First-principles data

With MS1, we obtain for Mn2P2O7 (space group P2_1/c) a harmonic average of the effective mass of holes over crystal directions of 1.626 m_e and a maximum site-projected spin moment of 4.605 μ_B.
Calculations on VCoSi (space group R-3m) with r2SCAN (remark: doubtful: the gap is so narrow that the bands may be inverted) yield a harmonic average of the effective mass of holes over crystal directions of 1.275 m_e.
Calculations on RbHg2ScTe4 (space group I222) (+0.75% shear strain between [010] and [100]) with HLE16 yield a harmonic average of the effective mass of holes over crystal directions of 2.529 m_e.
Calculations on paraelectric thiourea (CH4N2S) with r2SCAN yield a harmonic average of the effective mass of holes over crystal directions of 1.399 m_e.
Calculations on A-type Y2O3 (-3% uniaxial strain along [11-20], other dimensions held) with GLLB-SC yield a harmonic average of the effective mass of holes over crystal directions of 1.075 m_e.
With revTPSS, we obtain for KBeP (space group P6_3/mmc) a harmonic average of the effective mass of holes over crystal directions of 0.418 m_e.
Calculations on C2H12B2N2 (space group P2_1/c) with r2SCAN+rVV10 yield a harmonic average of the effective mass of holes over crystal directions of 1.921 m_e.
With r2SCAN+rVV10, we obtain for C10H8 (space group P21/c) (remark: doubtful) a harmonic average of the effective mass of holes over crystal directions of 2.278 m_e.